Y₂O₂Te in I4/mmm was studied in HSE, where its theoretical VBM–CBM gap equals 1.6 eV.